{"formula": "ordered NiNb2S4Te1.5Se0.5", "sg": "No. 1", "xc": "r²SCAN", "remark": "doubtful: it includes the strain energy of another functional's geometry", "ΔHf [eV atom⁻¹]": -0.83}
{"formula": "Lu6Zn5Si", "sg": "No. 65", "xc": "MACE-MPA-0 (machine-learned potential)", "ΔHf [eV atom⁻¹]": -0.40}
{"formula": "Y2SSeH2", "sg": "No. 164", "xc": "PBEsol", "ΔHf [eV atom⁻¹]": -1.57}
{"formula": "Li2H8AsPC2O6", "sg": "P21", "xc": "rVV10", "ΔHf [eV atom⁻¹]": -1.15}
{"formula": "MnCo2Ga8", "sg": "No. 65", "xc": "r²SCAN", "remark": "doubtful: it includes the strain energy of another functional's geometry", "ΔHf [eV atom⁻¹]": -0.14}
{"formula": "BaSrZrS2Te2", "sg": "No. 63", "xc": "BLYP", "remark": "doubtful: it includes the strain energy of another functional's geometry", "ΔHf [eV atom⁻¹]": -1.87}
{"formula": "Ta5NbC3Se6", "sg": "Cm", "xc": "HSE06+D3(BJ)", "ΔHf [eV atom⁻¹]": -0.94}
{"formula": "YbAl2Si2", "sg": "P-3m1", "xc": "r²SCAN", "ΔHf [eV atom⁻¹]": -0.41}